{"formula": "CsLa2AgSe4", "sg": "R3m", "xc": "r2SCAN+rVV10", "mass per unit volume [g/cm3]": 5.41, "energy relative to competing phases [meV per atom]": 58, "cohesive energy (E_coh) [eV atom⁻¹]": 4.67}
{"formula": "Zn22Be3S24", "sg": "P1", "xc": "r2SCAN", "mass per unit volume [g/cm3]": 3.97}
{"formula": "LiTlMgZnS4", "sg": "I-4", "xc": "r2SCAN+rVV10", "mass per unit volume [g/cm3]": 4.05, "energy relative to competing phases [meV per atom]": 21, "cohesive energy (E_coh) [eV atom⁻¹]": 3.50}
{"formula": "CsNb3SnSb4", "sg": "P6/mmm", "xc": "r2SCAN+rVV10", "mass per unit volume [g/cm3]": 6.36, "energy relative to competing phases [meV per atom]": 22, "cohesive energy (E_coh) [eV atom⁻¹]": 4.35, "density of states at the Fermi level [per eV per atom]": 0.26}
{"formula": "AgV2F7", "sg": "P-1", "xc": "r2SCAN", "mass per unit volume [g/cm3]": 3.86, "energy relative to competing phases [meV per atom]": 31, "cohesive energy (E_coh) [eV atom⁻¹]": 4.69}
{"formula": "ThMn2Pt3Sb3", "sg": "Imm2", "xc": "r2SCAN", "mass per unit volume [g/cm3]": 10.56, "energy relative to competing phases [meV per atom]": 126, "cohesive energy (E_coh) [eV atom⁻¹]": 4.84, "density of states at the Fermi level [per eV per atom]": 0.22}
{"formula": "InMoAs22Te12Se24", "sg": "Pm", "xc": "r2SCAN+rVV10", "mass per unit volume [g/cm3]": 5.61, "energy relative to competing phases [meV per atom]": 22, "cohesive energy (E_coh) [eV atom⁻¹]": 2.97, "density of states at the Fermi level [per eV per atom]": 0.00}
{"formula": "Mg9Al2P8", "sg": "Cc", "xc": "r2SCAN", "mass per unit volume [g/cm3]": 2.10, "energy relative to competing phases [meV per atom]": 89, "cohesive energy (E_coh) [eV atom⁻¹]": 3.34}
{"formula": "NdCuZn", "sg": "Pnma", "xc": "r2SCAN", "mass per unit volume [g/cm3]": 7.62, "energy relative to competing phases [meV per atom]": 5, "density of states at the Fermi level [per eV per atom]": 0.59}
{"formula": "AlSi29C29N", "sg": "P31m", "xc": "r2SCAN", "mass per unit volume [g/cm3]": 3.22, "energy relative to competing phases [meV per atom]": 29, "cohesive energy (E_coh) [eV atom⁻¹]": 6.39}
{"formula": "TiNb8Ga8Sb7", "sg": "P4mm", "xc": "r2SCAN+rVV10", "mass per unit volume [g/cm3]": 8.03, "energy relative to competing phases [meV per atom]": 159, "cohesive energy (E_coh) [eV atom⁻¹]": 4.53, "density of states at the Fermi level [per eV per atom]": 0.51}
{"formula": "Pb2PdSn3O12", "sg": "Cmmm", "xc": "r2SCAN+rVV10", "mass per unit volume [g/cm3]": 7.97, "energy relative to competing phases [meV per atom]": 32, "cohesive energy (E_coh) [eV atom⁻¹]": 4.44}
{"formula": "In2HfBr6", "sg": "Fm-3m", "xc": "r2SCAN", "mass per unit volume [g/cm3]": 5.02, "energy relative to competing phases [meV per atom]": 20, "cohesive energy (E_coh) [eV atom⁻¹]": 3.38}
{"formula": "CoMnN2", "sg": "I-42d", "xc": "r2SCAN", "mass per unit volume [g/cm3]": 5.73, "energy relative to competing phases [meV per atom]": 54, "cohesive energy (E_coh) [eV atom⁻¹]": 4.62, "density of states at the Fermi level [per eV per atom]": 0.27}
{"formula": "antimony(III) selenide", "sg": "R-3m", "xc": "HSE06+D3", "mass per unit volume [g/cm3]": 6.27, "energy relative to competing phases [meV per atom]": 21, "lab value": "Sb2Se3 (orthorhombic, Pnma): density 5.81 g/cm³ (298 K)"}
{"formula": "Cs2C14Te3", "sg": "P-1", "xc": "r2SCAN+rVV10", "mass per unit volume [g/cm3]": 3.52, "energy relative to competing phases [meV per atom]": 67, "cohesive energy (E_coh) [eV atom⁻¹]": 6.33, "density of states at the Fermi level [per eV per atom]": 0.19}
{"formula": "Sr2CdS3", "sg": "Pnma", "xc": "r2SCAN+rVV10", "mass per unit volume [g/cm3]": 4.24, "energy relative to competing phases [meV per atom]": 48, "cohesive energy (E_coh) [eV atom⁻¹]": 4.27}
{"formula": "Li2CdGeS4", "sg": "Pmn21", "xc": "r2SCAN+rVV10", "mass per unit volume [g/cm3]": 3.24, "energy relative to competing phases [meV per atom]": -11, "cohesive energy (E_coh) [eV atom⁻¹]": 3.61}
{"formula": "(NH4)2Cd(NH3)2(C2O4)Cl2", "sg": "P-1", "xc": "r2SCAN+rVV10", "mass per unit volume [g/cm3]": 2.21, "energy relative to competing phases [meV per atom]": 25, "cohesive energy (E_coh) [eV atom⁻¹]": 3.84}
{"formula": "La2Pd4Zn3", "sg": "Cmce", "xc": "r2SCAN", "mass per unit volume [g/cm3]": 8.78, "energy relative to competing phases [meV per atom]": 6, "cohesive energy (E_coh) [eV atom⁻¹]": 3.92, "density of states at the Fermi level [per eV per atom]": 0.38}
{"formula": "GaZr3Sn3NbTe4", "sg": "C2", "xc": "r2SCAN", "mass per unit volume [g/cm3]": 7.74, "energy relative to competing phases [meV per atom]": 79, "cohesive energy (E_coh) [eV atom⁻¹]": 4.40, "density of states at the Fermi level [per eV per atom]": 0.31}
{"formula": "Ba13B66", "sg": "P4/mmm", "xc": "r2SCAN+rVV10", "mass per unit volume [g/cm3]": 4.36, "energy relative to competing phases [meV per atom]": 24, "cohesive energy (E_coh) [eV atom⁻¹]": 6.11, "density of states at the Fermi level [per eV per atom]": 0.03}
{"formula": "scandium(III) chloride", "sg": "P63/mmc", "xc": "r2SCAN+D4", "mass per unit volume [g/cm3]": 2.09, "energy relative to competing phases [meV per atom]": 121, "lab value": "ScCl3 (D0_5 type, R-3): density 2.39 g/cm³"}
{"formula": "Ag2PbMgS4", "sg": "I-4", "xc": "r2SCAN+rVV10", "mass per unit volume [g/cm3]": 4.92, "energy relative to competing phases [meV per atom]": 130, "cohesive energy (E_coh) [eV atom⁻¹]": 3.46}